First-principles data

When a two-dimensional NbOCl<sub>2</sub> monolayer with the NbOI<sub>2</sub>-type lattice (biaxial strain ε = -4%, zero polar displacement, lattice fixed to that of the polar phase) is calculated with DFT-PBEsol (remark: not checked against measurements; it has no polar well), the energy relative to the polar form is 0.0 meV per 8-atom cell.
When single-layer NbOI<sub>2</sub> with the NbOI<sub>2</sub> structure (biaxial strain ε = -2%, zero polar displacement, lattice fixed to that of the polar phase) is calculated with DFT-r2SCAN (remark: not checked against measurements; it has no polar well), the energy relative to the polar form is 0.0 meV per 8-atom cell.
When an NbOI2-type monolayer of NbOBr2 (at +4% strain along the metal-oxygen chain axis with the other axis held, in a form with the cell's two metals shifted opposite ways, on the polar form's lattice) is calculated with r2SCAN+rVV10 (remark: not checked against measurements), the energy relative to the polar form is 25.47 meV per 8-atom cell.